Task: estimate the DFT-r2SCAN result for the 193Ir Mössbauer effect in IrNi<sub>3</sub> (Imm2, #44).
Answer: Ir quadrupole splitting -0.76 mm/s, principal component of the electric field gradient at the iridium site -4.36 ×10²¹ V/m² and quadrupole asymmetry parameter for iridium 0.92

Task: estimate the DFT-r2SCAN result for the 197Au Mössbauer effect in AuRh<sub>2</sub>Nb (Pmmn, #59).
Answer: Au quadrupole splitting 0.70 mm/s, principal component of the electric field gradient at the gold site 6.15 ×10²¹ V/m² and quadrupole asymmetry parameter for gold 0.67

Task: estimate the DFT-r2SCAN result for the 193Ir Mössbauer spectrum of Zr2RhIrGe2 (Pmc21).
Answer: Ir quadrupole splitting -1.43 mm/s, principal component of the electric field gradient at the iridium site -8.39 ×10²¹ V/m² and quadrupole asymmetry parameter for iridium 0.81

Q: What does DFT-r2SCAN give for the 193Ir Mössbauer spectrum of Mg2IrH5 (I4mm)?
A: The Ir quadrupole splitting is -0.76 mm/s, the principal component of the electric field gradient at the iridium site is -4.91 ×10²¹ V/m² and the quadrupole asymmetry parameter for iridium is 0.00.

Q: What does DFT-r2SCAN give for the 193Ir Mössbauer effect in IrFeCa<sub>2</sub>O<sub>6</sub> (C2/m, #12)?
A: The Ir quadrupole splitting is 2.59 mm/s, the principal component of the electric field gradient at the iridium site is 15.8 ×10²¹ V/m² and the quadrupole asymmetry parameter for iridium is 0.63.

Q: What does DFT-r2SCAN give for the 197Au Mössbauer effect in AuPt<sub>3</sub>Sr<sub>2</sub>Sb<sub>4</sub> (P-4m2, #115)?
A: The Au quadrupole splitting is -0.88 mm/s, the principal component of the electric field gradient at the gold site is -8.30 ×10²¹ V/m² and the quadrupole asymmetry parameter for gold is 0.00.

Task: estimate the r²SCAN+rVV10 result for the 197Au Mössbauer spectrum of PtAu2In2Bi2 (C2/m).
Answer: Au quadrupole splitting -2.05 mm/s, principal component of the electric field gradient at the gold site -18.9 ×10²¹ V/m² and quadrupole asymmetry parameter for gold 0.34

Q: What does DFT-r2SCAN give for the 197Au Mössbauer spectrum of SrAu2Sn (Pnma)?
A: The Au quadrupole splitting is -2.91 mm/s, the principal component of the electric field gradient at the gold site is -25.8 ×10²¹ V/m² and the quadrupole asymmetry parameter for gold is 0.62.

Task: estimate the DFT-r2SCAN result for the 193Ir Mössbauer effect in Pt<sub>14</sub>IrMn (Amm2, #38).
Answer: Ir quadrupole splitting 1.25 mm/s, principal component of the electric field gradient at the iridium site 7.25 ×10²¹ V/m² and quadrupole asymmetry parameter for iridium 0.86

Q: What does DFT-r2SCAN give for the 197Au Mössbauer effect in AuPdRhPu (Pmmm, #47)?
A: The Au quadrupole splitting is -1.63 mm/s, the principal component of the electric field gradient at the gold site is -15.4 ×10²¹ V/m² and the quadrupole asymmetry parameter for gold is 0.00.

Q: What does DFT-r2SCAN give for the 197Au Mössbauer effect in InAuMg<sub>2</sub>Ba (I4mm, #107)?
A: The Au quadrupole splitting is -1.08 mm/s, the principal component of the electric field gradient at the gold site is -10.2 ×10²¹ V/m² and the quadrupole asymmetry parameter for gold is 0.00.

Q: What does DFT-r2SCAN give for the 193Ir Mössbauer effect in Al<sub>2</sub>Ir<sub>2</sub>Si (P-3m1, #164)?
A: The Ir quadrupole splitting is -0.95 mm/s, the principal component of the electric field gradient at the iridium site is -6.15 ×10²¹ V/m² and the quadrupole asymmetry parameter for iridium is 0.00.

Q: What does DFT-r2SCAN give for the 193Ir Mössbauer effect in ZnAuIrTi (P4mm, #99)?
A: The Ir quadrupole splitting is 0.25 mm/s, the principal component of the electric field gradient at the iridium site is 1.63 ×10²¹ V/m² and the quadrupole asymmetry parameter for iridium is 0.00.

Task: estimate the DFT-r2SCAN result for the 197Au Mössbauer effect in Ga<sub>2</sub>ZnAuCu<sub>5</sub> (Cmc2<sub>1</sub>, #36).
Answer: Au quadrupole splitting -1.43 mm/s, principal component of the electric field gradient at the gold site -11.8 ×10²¹ V/m² and quadrupole asymmetry parameter for gold 0.95

Q: What does DFT-r2SCAN give for the 193Ir Mössbauer effect in IrZnCuO<sub>4</sub> (Imma, #74)?
A: The Ir quadrupole splitting is -2.95 mm/s, the principal component of the electric field gradient at the iridium site is -17.7 ×10²¹ V/m² and the quadrupole asymmetry parameter for iridium is 0.69.

Q: What does DFT-r2SCAN give for the 197Au Mössbauer effect in GaAu<sub>4</sub>Ag<sub>3</sub> (I4/mmm, #139)?
A: The Au quadrupole splitting is -0.72 mm/s, the principal component of the electric field gradient at the gold site is -6.10 ×10²¹ V/m² and the quadrupole asymmetry parameter for gold is 0.86.

Task: estimate the r²SCAN+rVV10 result for the 197Au Mössbauer effect in AuGa5Te8 (P-42m, tetragonal).
Answer: Au quadrupole splitting -0.24 mm/s, principal component of the electric field gradient at the gold site -2.28 ×10²¹ V/m² and quadrupole asymmetry parameter for gold 0.00

Q: What does DFT-r2SCAN give for the 197Au Mössbauer effect in AuFe<sub>2</sub>Zr<sub>5</sub> (I4/mcm, #140)?
A: The Au quadrupole splitting is 1.02 mm/s, the principal component of the electric field gradient at the gold site is 9.58 ×10²¹ V/m² and the quadrupole asymmetry parameter for gold is 0.11.

Task: estimate the DFT-r2SCAN result for the 197Au Mössbauer effect in In<sub>2</sub>Au<sub>2</sub>Ag<sub>7</sub> (C2/m, #12).
Answer: Au quadrupole splitting 1.42 mm/s, principal component of the electric field gradient at the gold site 13.4 ×10²¹ V/m² and quadrupole asymmetry parameter for gold 0.04

Q: What does DFT-r2SCAN give for the 197Au Mössbauer spectrum of Pt3Cu6Au (P21/m)?
A: The Au quadrupole splitting is 0.59 mm/s, the principal component of the electric field gradient at the gold site is 5.56 ×10²¹ V/m² and the quadrupole asymmetry parameter for gold is 0.10.

Q: What does DFT-r2SCAN give for the 193Ir Mössbauer effect in IrNb<sub>2</sub>B<sub>2</sub> (P4/mbm, #127)?
A: The Ir quadrupole splitting is -0.90 mm/s, the principal component of the electric field gradient at the iridium site is -5.84 ×10²¹ V/m² and the quadrupole asymmetry parameter for iridium is 0.00.

Task: estimate the DFT-r2SCAN result for the 193Ir Mössbauer effect in Ir<sub>2</sub>Ca<sub>8</sub>Sr (C2/m, #12).
Answer: Ir quadrupole splitting 0.75 mm/s, principal component of the electric field gradient at the iridium site 4.77 ×10²¹ V/m² and quadrupole asymmetry parameter for iridium 0.36

Q: What does DFT-r2SCAN give for the 193Ir Mössbauer effect in IrFeP (F-43m, #216)?
A: The Ir quadrupole splitting is -0.06 mm/s, the principal component of the electric field gradient at the iridium site is -0.42 ×10²¹ V/m² and the quadrupole asymmetry parameter for iridium is 0.00.

Task: estimate the DFT-r2SCAN result for the 193Ir Mössbauer effect in IrCrP (Pnma, #62).
Answer: Ir quadrupole splitting -1.61 mm/s

Q: What does DFT-r2SCAN give for the 193Ir Mössbauer effect in In<sub>3</sub>Ir<sub>2</sub>Ba<sub>2</sub> (C2/m, #12)?
A: The Ir quadrupole splitting is 4.20 mm/s, the principal component of the electric field gradient at the iridium site is 25.3 ×10²¹ V/m² and the quadrupole asymmetry parameter for iridium is 0.69.

Q: What does DFT-r2SCAN give for the 193Ir Mössbauer effect in Al<sub>3</sub>Ir<sub>2</sub>NiY<sub>3</sub> (P-62m, #189)?
A: The Ir quadrupole splitting is 4.16 mm/s, the principal component of the electric field gradient at the iridium site is 27.0 ×10²¹ V/m² and the quadrupole asymmetry parameter for iridium is 0.00.

Task: estimate the DFT-r2SCAN result for the 193Ir Mössbauer effect in IrNi<sub>2</sub>CoLa<sub>8</sub> (P2/m, #10).
Answer: Ir quadrupole splitting 4.18 mm/s, principal component of the electric field gradient at the iridium site 25.1 ×10²¹ V/m² and quadrupole asymmetry parameter for iridium 0.71

Q: What does DFT-r2SCAN give for the 197Au Mössbauer effect in AuCo<sub>2</sub>Ge<sub>4</sub> (R-3m, #166)?
A: The Au quadrupole splitting is -3.46 mm/s, the principal component of the electric field gradient at the gold site is -32.6 ×10²¹ V/m² and the quadrupole asymmetry parameter for gold is 0.00.

Q: What does DFT-r2SCAN give for the 193Ir Mössbauer spectrum of ReIr (P-6m2)?
A: The Ir quadrupole splitting is -2.14 mm/s, the principal component of the electric field gradient at the iridium site is -13.9 ×10²¹ V/m² and the quadrupole asymmetry parameter for iridium is 0.00.

Task: estimate the DFT-r2SCAN result for the 197Au Mössbauer effect in Ga<sub>4</sub>AuTi<sub>5</sub> (P4/mmm, #123).
Answer: Au quadrupole splitting -1.92 mm/s, principal component of the electric field gradient at the gold site -18.1 ×10²¹ V/m² and quadrupole asymmetry parameter for gold 0.04

Task: estimate the r²SCAN+rVV10 result for the 197Au Mössbauer effect in AuPrSb<sub>2</sub> (P4/nmm, #129).
Answer: Au quadrupole splitting -0.25 mm/s, principal component of the electric field gradient at the gold site -2.32 ×10²¹ V/m² and quadrupole asymmetry parameter for gold 0.00

Task: estimate the DFT-r2SCAN result for the 197Au Mössbauer effect in Ga<sub>4</sub>AuSc<sub>5</sub> (P4/mmm, #123).
Answer: Au quadrupole splitting -0.08 mm/s, principal component of the electric field gradient at the gold site -0.71 ×10²¹ V/m² and quadrupole asymmetry parameter for gold 0.00